DFT results

Sr2In2GaPb in #156, neutral vacancy on the In sublattice (next to 3 Pb), 24-atom cell, from the pure elements | DFT (PBE) | formation energy: 0.26 eV